formula  space group  method  result
TlPdCl3  Cmcm  HSE06 hybrid DFT  calculated band gap Eg 2.27 eV
ScTeI  R3m  r2SCAN+rVV10  magnetization M 0.00 μB/atom